Calculated properties

DFT-HSE06 gives cubic FeGaGe [F-43m, #216] a formation enthalpy of 0.59 eV/atom. PET-MAD-S 1.6+D3(BJ) (machine-learned potential) gives MgZnHgCl6 [Cm] a formation enthalpy of -1.46 eV/atom.